First-principles data

| Crystal | Space group | Case | Functional | Remark | Result |
|---|---|---|---|---|---|
| monoclinic ordered AlP0.25As0.5Sb0.25 | Pm, No. 6 | V_As (q = 0) center (site 2 of 2), 32-atom supercell, referenced to the pure elements | PBEsol+D3 | doubtful: it includes the strain energy of another functional's geometry | energy of formation 3.39 eV |
| monoclinic SnSi3CGe3 | Cm, No. 8 | - | r2SCAN+rVV10 | - | calculated width of the largest electronic gap close to EF 0.356 eV; calculated occupied-unoccupied gap 0.356 eV |